Computed values

Within optB88-vdW on rev-vdW-DF2 geometries, an ordered monolayer of the sulfonic acid C8H18O3S (R-SO3H → RSO3* + ½ H2, R = octyl) on uncoated RuAl(110) substrate (3.99 molecules/nm², 1 per cell) (remark: this kind of calculation missed its lab check; r2SCAN+rVV10's magnetism here may be an artefact; such changes were mostly too negative; noisy by about 0.05 eV) is found to have a Φ_coated − Φ_uncoated of -0.60 eV.

An ordered monolayer of the thiol C11H24OS (R-SH → RS* + ½ H2, R = 11-hydroxyundecyl) on bare (111)-oriented silver surface (5.56 molecules/nm², 2 per cell) was studied in optB88-vdW on rev-vdW-DF2 geometries (remark: this kind of calculation missed its lab check; without the metal adatoms that real thiolates bind; such changes were mostly too negative; noisy by about 0.05 eV), where its Φ_coated − Φ_uncoated equals 0.45 eV.